{"compound": "second transition state in the aqueous cleavage of the W-O bond of WO2(OH)-OWO2OH (a cluster model of WO3) by NH2OH (by its O)", "system": "3 further explicit waters, etchant at 1 mol/L, a path on which the metal first binds the new group; at this point: W-O breaks", "method": "B3LYP-D4/C-PCM", "W-O bond distance (bond to the leaving group) [Å]": 3.298, "imaginary-mode frequency ν_i (magnitude) [cm⁻¹]": 35}
{"compound": "fourth transition state in the aqueous cleavage of the W-O bond of WO2(OH)-OWO2OH (a cluster model of WO3) by HF2⁻", "system": "4 further explicit waters, etchant at 1 mol/L, a path on which the metal first binds the new group; at this point: W-O breaks", "method": "B3LYP-D4/C-PCM", "W-O bond distance (bond to the leaving group) [Å]": 3.213, "imaginary-mode frequency ν_i (magnitude) [cm⁻¹]": 32}